DFT results

According to vdW-DF, Pd4TiZrHf2Ge8 [I4mm] (remark: doubtful: it includes the strain energy of another functional's geometry) has an E_f of -0.34 eV per atom.
According to r2SCAN+D3(BJ), the (100) surface of RbKSb2S4 [C2] (11.4 Å film) has a calculated electronic band gap of 2.01 eV.